Computed values

| Formula | System | Method | Remark | Result |
|---|---|---|---|---|
| amorphous AlOF (a-AlOF) | ligand transfer F* + Sn(acac)2 → acac* + SnF(acac), which hands acac to a top Al atom (originally bonded to 4 F and 2 O), 1.39 nm^2 surface supercell | rev-vdW-DF2//r2SCAN+rVV10 | r2SCAN+rVV10 missed its lab check on barriers; a lower path may exist; crowded by its periodic images; one site of one small amorphous model; the saddle covers only part of the step; the saddle may be that of another motion; the starting site has a lower form | E(TS) − E(adsorbed state) 2.09 eV; energy of the TS referenced to the separated reactants 0.47 eV; reverse activation energy from an intermediate 0.38 eV |
| hydroxylated monoclinic HfO2(-111), with 2.3 terminal OH and 2.3 bridging OH per nm², after adsorbing 4.6 HCl per nm² | removal of one surface atom as H2O(g), 1.31 nm² cell | rev-vdW-DF2//r2SCAN+rVV10 | not checked against measurements; an upper bound | minimum removal energy over the sites sampled, any ligands coming from the surface 1.35 eV |
| dissociation of gas-phase CoClBr⁺ into CoBr⁺ and Cl | - | ωB97M-V//ωB97X-D3(BJ) | not checked against measurements | energy change on dissociation at 0 K 2.13 eV |
| reaction Mo((CH3)3CN)2(N(CH3)2)2(g) + 2 NH3(g) → Mo(s) + 3 HN(CH3)2(g) + 3 CH3NCH2(g) | - | optB88-vdW//rev-vdW-DF2 | this method missed its lab check, putting depositions too far uphill | E$_{elec}$(products) − E$_{elec}$(reactants) 4.66 eV; ΔG$_{rxn}$ (200 °C, each gas at 1 bar) 2.03 eV; ΔG$_{rxn}$ (300 °C, each gas at 1 bar) 1.53 eV; ΔG$_{rxn}$ (400 °C, each gas at 1 bar) 1.04 eV |